Simulation summary

At the rev-vdW-DF2//r²SCAN+rVV10 level, the reaction Mo(cht)(CO)3 → C10H7MoO3* + H* (by C-H scission; Mo(cht)(CO)3 = tricarbonyl(cycloheptatriene)molybdenum) at a full inhibitor layer of butanethiol (bound by BuSH → C4H9S* + ½ H2; 6.1 per nm²) on W(110) (clean surface) (A = 1.48 nm² per cell) (remark: not checked against measurements; from a constrained structure, not a true saddle; its electronic state is in doubt; the inhibitors move aside, over an unknown barrier) shows an activation energy from the adsorbed state of 7.67 eV. At the transition-state theory on optB88-vdW//r²SCAN+rVV10 level, the reaction O-H* + HfCp(NMe2)3 → O-Hf(C5H5)(NMe2)2* + HNMe2 (HfCp(NMe2)3 = (cyclopentadienyl)tris(dimethylamido)hafnium) at a full inhibitor layer of 1-octanethiol (bound by OctSH + OH* → C8H17S* + H2O; 4.2 per nm²) on amorphous HfO2 surface with an OH density of 6.7 nm⁻² (at a gas pressure of 10 Pa, in a 1.19 nm² simulation cell) (remark: not checked against measurements; from a constrained structure, not a true saddle; one patch of a glass that a learned potential made; the final products' energy is unknown; with estimated vibrations) shows a log10 of net reaction events per site per second at 150 °C, disregarding competing reactions of -155.2, a log10 of net reaction events per site per second at 250 °C, disregarding competing reactions of -126.9 and a log10 of net reaction events per site per second at 350 °C, disregarding competing reactions of -107.7. At the rev-vdW-DF2//r²SCAN+rVV10 level, the reaction N-H* + HfCl4 → N-HfCl3* + HCl at a full inhibitor layer of butanethiol (bound by BuSH + NH2* → C4H9S* + NH3; 3.4 per nm²), less one molecule per cell, on Si(100)-(2×1), with one NH2 and one H on each dimer, and every NH2 on the same side of the row (1.18 nm² cell) (remark: not checked against measurements; from a constrained structure, not a true saddle) shows a ΔETS (vs. separated reactants) of 0.20 eV, an activation energy from the adsorbed state of 1.53 eV and an increase in TS energy caused by the inhibitor, relative to the uninhibited surface, each at its best site of 0.47 eV. According to transition-state theory on optB88-vdW//r²SCAN+rVV10, the reaction MoF6 → MoF5* + F* at a full inhibitor layer of acetylacetone (enol) (bound by Hacac → C5H7O2* + ½ H2; 3.3 per nm²) on Mo(110) (clean surface) (at a gas pressure of 10 Pa, in a 1.54 nm² simulation cell) (remark: not checked against measurements; each molecule is taken to wait as the bound ion; the adsorbed precursor is ionized, so this holds only at about one per cell; with estimated vibrations) has a log k (base 10, k in s⁻¹) for the surface reaction from the adsorbed state at 400 °C of -1.3. According to transition-state theory on r²SCAN+rVV10, the reaction O-H* + MoF6 → O-MoF5* + HF (with that O pulled off the surface in the product's settled form) on amorphous InGaZnO4 surface with an OH density of 6.9 nm⁻² (at a gas pressure of 10 Pa, in a 1.16 nm² simulation cell) (remark: this method missed its lab check on sticking probabilities; a lower, reacted state exists; includes a rearrangement of the surface; one patch of a glass that a learned potential made; other bonds change too; the slab has a lower form; with estimated vibrations) has a log10 of net reaction events per site per second at 150 °C, disregarding competing reactions of -2.8, a log10 of net reaction events per site per second at 250 °C, disregarding competing reactions of 0.9, a log10 of net reaction events per site per second at 350 °C, disregarding competing reactions of 3.1 and a log10 of net reaction events per site per second at 450 °C, disregarding competing reactions of 4.0. At the transition-state theory on optB88-vdW//r²SCAN+rVV10 level, the reaction SiMe2(nOct)(NMe2) → C12H28NSi* + H* (by C-H scission, with the H going to the surface's N; SiMe2(nOct)(NMe2) = (dimethylamino)dimethyl(octyl)silane) on clean (100) surface of TiN (at a gas pressure of 10 Pa, in a 1.78 nm² simulation cell) (remark: r2SCAN+rVV10 missed its lab check on sticking probabilities; crowded by its periodic images; the product can fall back, so it assumes a further step that takes 1 s; with estimated vibrations) shows a log10 of net reaction events per site per second at 150 °C, disregarding competing reactions of -11.7, a log10 of net reaction events per site per second at 250 °C, disregarding competing reactions of -9.4, a log10 of net reaction events per site per second at 350 °C, disregarding competing reactions of -9.9 and a log10 of net reaction events per site per second at 450 °C, disregarding competing reactions of -10.8. According to r²SCAN+rVV10, the reaction MoCl5 → MoCl4* + Cl* at a full inhibitor layer of (dimethylamino)dimethyl(3,3,3-trifluoropropyl)silane (bound by SiMe2(C2H4CF3)(NMe2) + H* → SiC5H10F3* + C2H7N; 1.8 per nm²) on amorphous Al2O3 surface with an OH density of 7.2 nm⁻² (A = 1.11 nm² per cell) (remark: an unconfirmed saddle; one patch of a glass that a learned potential made; other bonds change too; the slab has a lower form) has a transition-state Mo–O distance (reacting atoms) of 1.94 Å, a transition-state Cl–Al distance (reacting atoms) of 2.38 Å, a transition-state Mo–Cl distance (reacting atoms) of 2.51 Å and a transition-state O–Al distance (reacting atoms) of 2.06 Å. According to optB88-vdW//r²SCAN+rVV10, MoOCl4 adsorbed on H-covered Ru(0001) (1 ML, fcc sites) (A = 1.01 nm² per cell) (remark: not checked against measurements; crowded by its periodic images; the adsorbed molecule is an ion) has an energy of molecular adsorption, with negative values meaning bound of -0.98 eV. At the ωB97M-V//r²SCAN+rVV10 level, methoxo(methyl)bis(methylcyclopentadienyl)hafnium adsorbed on amorphous Si2N2O surface terminated with 1.7 NH2, 3.4 OH and 3.4 NH groups per nm² (A = 1.18 nm² per cell) (remark: not checked against measurements; one patch of a glass that a learned potential made; the slab has a lower form) shows an energy of molecular adsorption, with negative values meaning bound of -1.26 eV. At the transition-state theory on rev-vdW-DF2//r²SCAN+rVV10 level, the reaction Hf(NMe2)4 → C8H23HfN4* + H* (by C-H scission, with the H going to the surface's N; Hf(NMe2)4 = tetrakis(dimethylamido)hafnium) on bare cubic TaN(100), distorted (1.54 nm² cell, gas at 10 Pa) (remark: this method missed its lab check on sticking probabilities; a structure isn't fully relaxed; includes a rearrangement of the surface; its electronic state is in doubt; the ideal slab's distortion is peculiar to this cell; the product can fall back, so it assumes a further step that takes 1 s; with estimated vibrations) shows a log10 of net reaction events per site per second at 150 °C, disregarding competing reactions of -14.5, a log10 of net reaction events per site per second at 250 °C, disregarding competing reactions of -12.2, a log10 of net reaction events per site per second at 350 °C, disregarding competing reactions of -10.6 and a log10 of net reaction events per site per second at 450 °C, disregarding competing reactions of -9.4. According to transition-state theory on optB88-vdW//r²SCAN+rVV10, the reaction Ir(MeCp)(chd) → C12H14Ir* + H* (by C-H scission; Ir(MeCp)(chd) = (1,3-cyclohexadiene)(methylcyclopentadienyl)iridium) on Cu(111) (clean surface) (at a gas pressure of 10 Pa, in a 0.88 nm² simulation cell) (remark: r2SCAN+rVV10 missed its lab check on sticking probabilities; with estimated vibrations) has an Arrhenius activation energy of the surface reaction starting from the adsorbed state at 250 °C of 0.99 eV, a log k (base 10, k in s⁻¹) for the surface reaction from the adsorbed state at 250 °C of 2.9, a log10 of the backward rate constant (s⁻¹) at 250 °C of 5.8 and a log10 of the reaction probability at 250 °C of -7.3. According to transition-state theory on rev-vdW-DF2//r²SCAN+rVV10, the reaction [C9H21NO3Si]H* + Ru(EtCp)2 → [C9H21NO3Si]Ru(EtCp)* + EtCpH (Ru(EtCp)2 = bis(ethylcyclopentadienyl)ruthenium) at a full inhibitor layer of (3-aminopropyl)triethoxysilane (bound by APTES → SiC9H22NO3* + H*; 1.7 per nm²), less one molecule per cell, on amorphous Si3N4 with surface densities of 4.3 NH2 and 4.3 NH per nm² (at a gas pressure of 10 Pa, in a 1.16 nm² simulation cell) (remark: not checked against measurements; its edge-sharing tetrahedra may be unusually reactive; one patch of a glass that a learned potential made; the slab has a lower form; with estimated vibrations) has a log k (base 10, k in s⁻¹) for the surface reaction from the adsorbed state at 250 °C of -16.9. According to ωB97M-V//r²SCAN+rVV10, GaCl3 adsorbed on a full inhibitor layer of (dimethylamino)trimethylsilane (bound by SiMe3(NMe2) + H* → SiC3H9* + C2H7N; 2.8 per nm²), less one molecule per cell, on amorphous SiO2 surface with an OH density of 4.1 nm⁻² (A = 1.45 nm² per cell) (remark: not checked against measurements; one patch of a glass that a learned potential made; the slab has a lower form) has an energy of molecular adsorption, with negative values meaning bound of -1.10 eV. At the transition-state theory on ωB97M-V//r²SCAN+rVV10 level, H2 adsorbed on hydroxylated monoclinic ZrO2(-111), with 4.5 bridging OH per nm², carrying the product of Ru(acac)2(CO)2 → Ru(acac)(CO)2* + acac* (at a gas pressure of 10 Pa, in a 1.33 nm² simulation cell) (remark: not checked against measurements; the precursor's own reaction is doubtful) shows a log10 of the equilibrium fractional coverage by the intact molecule at 250 °C, ignoring reactions of -7.4. At the transition-state theory on r²SCAN+rVV10 level, MoCl5 adsorbed on a full inhibitor layer of pyridine (bound by pyridine → C5H4N* + ½ H2; 4.2 per nm²) on Pt(111) (clean surface) (at a gas pressure of 10 Pa, in a 1.67 nm² simulation cell) (remark: not checked against measurements; each molecule is taken to wait as the bound ion; the adsorbed precursor is ionized, so this holds only at about one per cell; with estimated vibrations) shows a log10 of the equilibrium fractional coverage by the intact molecule at 400 °C, ignoring reactions of 0.0. At the transition-state theory on rev-vdW-DF2//r²SCAN+rVV10 level, MoCl5 adsorbed on a full inhibitor layer of butylphosphonic acid (bound by BuPO3H2 → PC4H10O3* + ½ H2; 5.4 per nm²), less one molecule per cell, on Co(0001) (clean surface) (A = 1.47 nm² per cell) (remark: not checked against measurements; each molecule is taken to wait as the bound ion; it binds more strongly between the inhibitors; the adsorbed precursor is ionized, so this holds only at about one per cell; with estimated vibrations) shows an Arrhenius activation energy for molecular desorption (400 °C) of 1.04 eV, a 250 °C rate constant for desorption as the intact molecule, as log10(k/s⁻¹) of 6.8, a 400 °C rate constant for desorption as the intact molecule, as log10(k/s⁻¹) of 9.1 and a 550 °C rate constant for desorption as the intact molecule, as log10(k/s⁻¹) of 10.5. According to transition-state theory on r²SCAN+rVV10, the reaction O-[C3H9Si]* + Hf(NMe2)4 → O-Hf(NMe2)3* + [C3H9Si]NMe2 (Hf(NMe2)4 = tetrakis(dimethylamido)hafnium) at a full inhibitor layer of (dimethylamino)trimethylsilane (bound by SiMe3(NMe2) + H* → SiC3H9* + C2H7N; 3.3 per nm²) on Si-OH/Ge-H-terminated Si0.5Ge0.5(100), every dimer having OH on its Si and H on its Ge, on alternate sides of the row (at a gas pressure of 10 Pa, in a 1.22 nm² simulation cell) (remark: not checked against measurements; from a constrained structure, not a true saddle; one random arrangement of the alloy; the final products' energy is unknown; with estimated vibrations) has a log10 of net reaction events per site per second at 150 °C, disregarding competing reactions of -38.7, a log10 of net reaction events per site per second at 250 °C, disregarding competing reactions of -32.6 and a log10 of net reaction events per site per second at 350 °C, disregarding competing reactions of -28.4. At the transition-state theory on HSE06-D3(BJ)//r²SCAN+rVV10 level, the reaction O-H* + MoO2Cl2 → O-MoO2Cl* + HCl at a full inhibitor layer of aniline (bound by aniline + OH* → C6H6N* + H2O; 3.6 per nm²) on wurtzite CoO(0001) with 5.7 bridging OH per nm² (a model of cobalt's native oxide) (1.40 nm² cell, gas at 10 Pa) (remark: not checked against measurements; with estimated vibrations) shows an Arrhenius activation energy of the surface reaction starting from the adsorbed state at 400 °C of 0.76 eV, a log k (base 10, k in s⁻¹) for the surface reaction from the adsorbed state at 400 °C of 7.5, a log10 of the backward rate constant (s⁻¹) at 400 °C of 9.0, an Arrhenius desorption energy E_des of the gaseous product, T = 400 °C of 0.41 eV, a log10 k_des (k_des in s⁻¹) for the gaseous product at 400 °C of 12.6 and a log10 of the reaction probability at 400 °C of 0.0. At the r²SCAN+rVV10 level, tetrakis(ethylmethylamido)hafnium adsorbed on clean (100) surface of TiC (A = 1.21 nm² per cell) (remark: crowded by its periodic images) shows a shortest hafnium–carbon distance, from the molecule to the surface of 2.44 Å, a shortest nitrogen–titanium distance, from the molecule to the surface of 2.37 Å, a maximum Hf-N bond elongation upon adsorption of 8 % and a net Bader charge on the adsorbed molecule of -0.14 e. According to optB88-vdW//r²SCAN+rVV10, the reaction [C2H5O]* + MoO2Cl2 → Cl* + [C2H5O]MoO2Cl at a full inhibitor layer of ethanol (bound by EtOH + OH* → C2H5O* + H2O; 3.4 per nm²), less one molecule per cell, on amorphous MoO3 with 4.1 OH/nm² (model of the native oxide on Mo) (A = 1.46 nm² per cell) (remark: not checked against measurements; in the adsorbed product the ligand only bridges to the surface; one patch of a glass that a learned potential made) has a reaction energy from the separated reactants to the adsorbed products of -0.71 eV. According to transition-state theory on optB88-vdW//r²SCAN+rVV10, tetrakis(dimethylamido)hafnium adsorbed on a full inhibitor layer of aniline (bound by aniline → C6H6N* + H*; 3.6 per nm²) on pristine Si–Co–Si trilayer-terminated CoSi2(111) (A = 1.10 nm² per cell) (remark: not checked against measurements; with estimated vibrations) has an Arrhenius activation energy for molecular desorption (250 °C) of 0.89 eV, a 150 °C rate constant for desorption as the intact molecule, as log10(k/s⁻¹) of 8.4, a 250 °C rate constant for desorption as the intact molecule, as log10(k/s⁻¹) of 10.5 and a 350 °C rate constant for desorption as the intact molecule, as log10(k/s⁻¹) of 11.9. At the r²SCAN+rVV10 level, the reaction [C4H9O3P]H* + Ru(EtCp)2 → [C4H9O3P]Ru(EtCp)* + EtCpH (Ru(EtCp)2 = bis(ethylcyclopentadienyl)ruthenium) at a full inhibitor layer of butylphosphonic acid (bound by BuPO3H2 + OH* → PC4H10O3* + H2O; 3.8 per nm²), less one molecule per cell, on disordered RuO2 layer on Ru(0001), with 3.8 OH per nm² (a model of ruthenium's native oxide) (1.57 nm² cell) (remark: not checked against measurements; from a constrained structure, not a true saddle; its electronic state is in doubt; one patch of a glass that a learned potential made; the reference layer relaxed to a lower form) shows a ΔETS (vs. separated reactants) of 1.39 eV. According to transition-state theory on rev-vdW-DF2//r²SCAN+rVV10, bis(ethylcyclopentadienyl)ruthenium adsorbed on GaN(0001) with every outermost Ga atom capped, 75% by OH and 25% by H2O (at a gas pressure of 10 Pa, in a 1.05 nm² simulation cell) (remark: not checked against measurements; the polar slab has an unscreened field; the slab has a lower form) has a log10 of the equilibrium fractional coverage by the intact molecule at 250 °C, ignoring reactions of -8.1.